First-principles data

crystal & system & theory & remark & shortest W–W bond length [Å] & largest bonded W–W distance [Å] & length of the W-S bond to the adsorbed species [Å] \\
\hline
adsorbate-free W(110) & surface W atom (bonded to 10 W, and to S of the adsorbate; level with the adsorbate-free surface's top heavy atom; one of 2 alike) beside intact adsorbed PhSH, surface concentration Γ = 0.88 nm⁻² & r²SCAN+rVV10 & at best metastable, as a reacted form is lower & 2.66 & 3.19 & 2.41 \\